DFT results

r2SCAN+rVV10 gives the orthorhombic CaTiO3(001)/cubic GaP(110) interface a work of separation of 1.25 J/m², a shortest distance across of 1.98 Å and an interface dipole of -1.84 eV. r2SCAN+rVV10 gives the 4H SiC(11-20)/monoclinic AlGa3N4(010) [wurtzite (11-20)] interface a work of separation of 4.45 J/m², a shortest distance across of 1.79 Å and an interface dipole of 1.23 eV. r2SCAN+rVV10 gives the rhombohedral ScAlCO(01-12)/t-HfO2(101) interface a work of separation of 1.03 J/m², a shortest distance across of 1.81 Å and an interface dipole of -0.584 eV. r2SCAN+rVV10 gives Fm-3m PbTe(100) on I-43d Bi4Ge3O12(100) a work of separation of 0.751 J/m², a shortest distance across of 2.29 Å and an interface dipole of -1.02 eV. r2SCAN+rVV10 gives the hexagonal Na3Sb(0001)/cubic Ge(111) interface a work of separation of 0.894 J/m², a shortest distance across of 2.76 Å and an interface dipole of -2.71 eV. r2SCAN+rVV10 predicts that the cubic RbCl(100)/tetragonal HgCdTe2(001) [zincblende (100)] interface has a work of separation of 0.254 J/m², a shortest distance across of 3.00 Å and an interface dipole of -0.728 eV. r2SCAN+rVV10 gives the cubic SrSe(100)/matlockite-type BaHBr(001) interface a work of separation of 0.639 J/m², a shortest distance across of 3.00 Å and an interface dipole of -0.769 eV. r2SCAN+rVV10 gives the cubic NaBr(110)/tetragonal AgYTe2(100) interface a work of separation of 0.416 J/m², a shortest distance across of 2.77 Å and an interface dipole of -2.17 eV.